crystal; symmetry; method; remark; calculated energy band gap [eV]
LiTaS3; No. 161; r2SCAN; -; 1.20
InTiNbO6; P42nm; HSE06; -; 3.73
Sn3Se2Br2; No. 12; HSE06; -; 0.98
CsPd5PbS2; P4/mmm; PBEsol; -; 0.00
ThTe2I2; No. 12; HSE06; -; 1.18
Sr(PF6)Cl; No. 129; DD-r2SCANH with spin-orbit coupling; -; 10.33
Hg4SbF5; C2; r2SCAN+rVV10; -; 1.01
Ba2AlSbO6; No. 225; DD-r2SCANH with spin-orbit coupling; -; 4.46
Cd(NH3)2Cl2; No. 12; HSE06; -; 5.08
AgBiHgBr6; No. 146; r2SCAN+rVV10; -; 2.25
Ag2TaVO6; No. 26; r2SCAN; -; 1.97
CdAlSbTe; Cc; r2SCAN+rVV10; -; 1.48
Tc2O5F4; No. 2; HSE06; -; 3.40
monoclinic Li2ZrCl6; -; HSE06; -; 4.77
HgGeSe3; No. 21; HSE06; -; 1.42
TlReO4; I41/amd; HSE06; -; 4.31
TiNb3; Cmcm; r2SCAN; -; 0.00
TlVTeO5; Cc; DD-r2SCANH with spin-orbit coupling; -; 3.94
Rb3TaO4; No. 198; HSE06; -; 5.25
Cs3AuTe2; No. 15; r2SCAN+rVV10; -; 2.40
YAuS2; No. 113; HSE06; -; 1.43
AgNbBr3Cl3; No. 5; HSE06; -; 2.00
Sr2CaGa; No. 63; r2SCAN; -; 0.00
KBi2SbO6; R3; HSE06; -; 3.62
LiScSe2; No. 166; r2SCAN+rVV10; -; 1.42
LiNbS2; No. 160; HSE06; -; 1.20
BaSr2Sb2; P-3m1; r2SCAN+rVV10; -; 1.40
Ga3Al2SbAs4; No. 8; HSE06; -; 1.58
Cu2ZnGeO4; No. 31; DD-r2SCANH with spin-orbit coupling; -; 1.53
LuCl3; Fm-3m; HSE06; -; 3.55
Ti2O3(CNO)2; No. 2; HSE06; -; 3.20
Er3Sc; No. 221; r2SCAN; 4f levels left out; 0.00